r2SCAN gives hexagonal CaEr<sub>2</sub>Hg<sub>6</sub> [P6/mmm] (remark: 4f moments left out; the magnetic order is undecided) a largest atomic magnetic moment of 0.09 Bohr magnetons, a saturation magnetization of 0.02 T, a magnitude of the spin polarisation P at the Fermi energy of 18 % and an E(lowest non-FM order) − E(FM) of 2 meV per magnetic atom.
r2SCAN predicts that orthorhombic potassium oxalate (K<sub>2</sub>C<sub>2</sub>O<sub>4</sub>) [Cmmm] has a mass density of 2.38 g/cc and an E<sub>coh</sub> per atom of 5.21 eV atom⁻¹.
r²SCAN+rVV10 predicts that orthorhombic BaBi<sub>2</sub>MgNa<sub>2</sub> [Pmc2<sub>1</sub>] has a magnetic moment of 0.00 μB/atom.
r2SCAN gives NaC2O2 [P21/c] a clamped-ion dielectric permittivity ε(∞) of 2.72.
r2SCAN gives hexagonal LuNiZn<sub>4</sub> [P-6m2] a maximum zone-center phonon frequency without the nonanalytic correction of 288 cm-1, a lowest optical phonon frequency of 69 cm-1 and a vibrational frequency of Lu with all other atoms fixed of 92 cm-1.
r2SCAN gives CsUVO6 [Pbcm] a magnetic moment of 0.00 μB/atom.
an independent-particle absorption spectrum (r²SCAN, shifted to HSE06's gap) predicts that trigonal cesium tellurite (Cs<sub>2</sub>TeO<sub>3</sub>) [P-3] (remark: by direct transitions alone, 0.12 eV above the indirect gap) has an absorption onset (α = 1 μm⁻¹) of 4.85 eV.
PBEsol gives orthorhombic Li<sub>2</sub>RhScSi<sub>2</sub> [Pmn2<sub>1</sub>] a mass density of 3.86 g/cc and a DOS at the Fermi level of 0.50 per eV per atom.